Calculated properties

[r2SCAN] Cd3HgSe2Te2 (space group P3m1) (remark: without LO-TO splitting): highest zone-center phonon = 186 cm-1
[LAK] Ti3PbB (space group Pm-3m): density of states within about 0.2 eV of the Fermi level = 0.705 states/eV per atom
[optB88-vdW] BaSrLa2Se6 (space group Cm) (remark: doubtful): electron effective mass = 1.68 m_e
[WC] In3Al2P4Sb (space group R3m): volume = 25.5 Å³/atom
[r2SCAN] Al6As5N (space group P31m): mean lattice thermal conductivity at 300 K = 35.16 W/(m K), lattice thermal conductivity across the c axis at 300 K = 35.17 W/(m K), lattice thermal conductivity along the c axis at 300 K = 35.15 W/(m K), mean lattice thermal conductivity at 300 K with a single isotope of each element = 35.17 W/(m K)
[LDA] Sr3Al2As4 (space group C2/c), 1.5 GPa: theoretical smallest direct gap = 1.077 eV
[LDA] hcp Pd (space group P63/mmc): density of states within about 0.2 eV of the Fermi level = 2.293 states/eV per atom, shear modulus (Hill average) = 46.32 GPa, Young's modulus (Hill average) = 130.0 GPa, elastic constant C11 = 305.0 GPa, elastic constant C12 = 213.6 GPa, elastic constant C13 = 163.6 GPa [expt.: Pd (Fm-3m): shear modulus 43 GPa (polycrystal, coarse-grained, fully dense); Pd (fcc, Fm-3m): Young's modulus 121 GPa (293 K, dynamic)]
[CHGNet 0.3.0 (machine-learned potential)] Mn (space group R-3m), 15 GPa: lowest optical phonon at the zone centre (negative if imaginary) = 80.93 cm⁻¹